First-principles data

compound & symmetry & theory & result \\
\hline
Ba₄Li₈SnBiAs₆ & I-42m, no. 121 & PET-OMat-S (machine-learned potential) & volume 23 Å³/atom \\
Rh2CuAl4 & R-3m & PBEsol & formation energy -0.7 eV/atom \\